AM05 gives a neutral Zn vacancy in Cd2Zn2S3Se (Amm2) (32-atom cell, from the pure elements) (remark: doubtful: it includes the strain energy of another functional's geometry) an energy of formation of 3.72 eV.

r²SCAN+SOC predicts that a neutral vacancy on the Sn sublattice (site 1 of 3) in Sn4Ir3RhCa2 (P-4m2) (30-atom cell, from the pure elements) (remark: doubtful: it includes the strain energy of another functional's geometry) has an energy of formation of 2.53 eV.